K$_{2}$Pd(IO$_{3}$)$_{6}$ [R$\bar{3}$] | r2SCAN | K 3p orbital occupancy per atom: 6.0 | mean energy of the filled potassium 3p states measured from the valence band edge: -10.78 eV | Pd 4d orbital occupancy per atom: 7.9 | mean energy of the filled palladium 4d states measured from the valence band edge: -3.47 eV | I 5p orbital occupancy per atom: 2.3 | mean energy of the filled iodine 5p states measured from the valence band edge: -4.97 eV